Computed values

## Co2Ni3Pt3Al4 (No. 6), at a pressure of 5 GPa
r²SCAN results
lattice parameter along the a axis: 5.337 Å
b: 2.761 Å
length of lattice vector c: 10.48 Å
density: 10.89 g/cm³
⟨dNN⟩: 2.472 Å
min. Pt–1NN distance: 2.518 Å

## CaRhSe3 (No. 63), +1% (001) biaxial strain
r²SCAN results
lattice parameter along the a axis: 3.814 Å
b: 11.78 Å
length of lattice vector c: 9.454 Å
density: 5.939 g/cm³
⟨dNN⟩: 2.608 Å
min. Rh–1NN distance: 2.491 Å

## MoGa2 (No. 180), +1.5% (0001) biaxial strain
r²SCAN results
lattice parameter along the a axis: 5.383 Å
length of lattice vector c: 13.13 Å
density: 7.117 g/cm³
⟨dNN⟩: 2.675 Å
min. Ga–1NN distance: 2.646 Å
longest Ga bond length in the first coordination shell: 3.176 Å

## C10H7Sb3 (No. 2)
rVV10 results
lattice parameter along the a axis: 7.694 Å
b: 7.952 Å
length of lattice vector c: 10.66 Å
density: 2.735 g/cm³
⟨dNN⟩: 1.360 Å
min. C–1NN distance: 1.090 Å

## Mg2SnSiAs4 (No. 82)
HSE06 results
lattice parameter along the a axis: 5.985 Å
length of lattice vector c: 11.34 Å
density: 4.049 g/cm³
⟨dNN⟩: 2.454 Å
min. Mg–1NN distance: 2.601 Å
longest Mg bond length in the first coordination shell: 2.637 Å

## SbNiCl6 (No. 148), at a pressure of 3 GPa
r²SCAN results
lattice parameter along the a axis: 5.983 Å
length of lattice vector c: 16.68 Å
density: 3.787 g/cm³
⟨dNN⟩: 2.378 Å
average of the 2 shortest interatomic distances from the Cl site: 2.435 Å

## Ir4Rh5Ni (P4/mmm), -1% uniaxial strain along [001]
r²SCAN results
lattice parameter along the a axis: 2.710 Å
length of lattice vector c: 18.55 Å
density: 16.36 g/cm³
⟨dNN⟩: 2.652 Å
min. Ni–1NN distance: 2.556 Å
longest Ni bond length in the first coordination shell: 2.710 Å

## Ni8Al2P (Immm), -1.2% uniaxial strain along [100]
r²SCAN results
lattice parameter along the a axis: 3.952 Å
b: 5.096 Å
length of lattice vector c: 12.16 Å
density: 7.521 g/cm³
⟨dNN⟩: 2.275 Å
min. P–1NN distance: 2.126 Å